PBEsol+DMFT run on Ni3Fe [No. 194] finished: max. long-lived d moment (PM state) = 2.464 μ_B, highest instantaneous on-site magnetic moment of the d electrons = 2.713 μ_B
PBEsol+DMFT run on Fe2PtPd3Ir2 [Pmmm], on the lattice of Fe2PtPd3Ni2 finished: max. long-lived d moment (PM state) = 2.507 μ_B, highest instantaneous on-site magnetic moment of the d electrons = 2.766 μ_B
PBEsol+DMFT run on Pb3NiN2O [No. 123] finished: max. long-lived d moment (PM state) = 0.120 μ_B, highest instantaneous on-site magnetic moment of the d electrons = 0.977 μ_B, quasiparticle mass enhancement factor m*/m_b = 1.167
PBEsol+DMFT run on FeRhPt4 [No. 38] finished: max. long-lived d moment (PM state) = 2.930 μ_B, highest instantaneous on-site magnetic moment of the d electrons = 3.072 μ_B
PBEsol+DMFT run on YRu3B2 [No. 191] finished: max. long-lived d moment (PM state) = 0.091 μ_B, highest instantaneous on-site magnetic moment of the d electrons = 1.504 μ_B, quasiparticle mass enhancement factor m*/m_b = 1.183
PBEsol+DMFT run on Sc2Co3Ir3B4 [No. 191] finished: max. long-lived d moment (PM state) = 0.272 μ_B, highest instantaneous on-site magnetic moment of the d electrons = 1.427 μ_B, quasiparticle mass enhancement factor m*/m_b = 1.314
PBEsol+DMFT run on WCo3Al2 [No. 123] finished: max. long-lived d moment (PM state) = 0.173 μ_B, highest instantaneous on-site magnetic moment of the d electrons = 1.401 μ_B, quasiparticle mass enhancement factor m*/m_b = 1.368
PBEsol+DMFT run on Ti4WC2N3 [No. 160] finished: max. long-lived d moment (PM state) = 0.093 μ_B, highest instantaneous on-site magnetic moment of the d electrons = 1.483 μ_B, quasiparticle mass enhancement factor m*/m_b = 1.095
PBEsol+DMFT run on Fe3Sn [No. 194] finished: max. long-lived d moment (PM state) = 1.648 μ_B, highest instantaneous on-site magnetic moment of the d electrons = 2.250 μ_B, quasiparticle mass enhancement factor m*/m_b = 4.332
PBEsol+DMFT run on Ba3FeSn2O9 [P-3m1], -1.6% uniaxial strain along [11-20] finished: max. long-lived d moment (PM state) = 3.890 μ_B, highest instantaneous on-site magnetic moment of the d electrons = 4.022 μ_B
PBEsol+DMFT run on Cr2Fe [No. 69] finished: max. long-lived d moment (PM state) = 1.269 μ_B, highest instantaneous on-site magnetic moment of the d electrons = 2.091 μ_B, quasiparticle mass enhancement factor m*/m_b = 2.632
PBEsol+DMFT run on MoAlO2 [No. 166], 8 GPa finished: max. long-lived d moment (PM state) = 0.093 μ_B, highest instantaneous on-site magnetic moment of the d electrons = 1.612 μ_B, quasiparticle mass enhancement factor m*/m_b = 1.116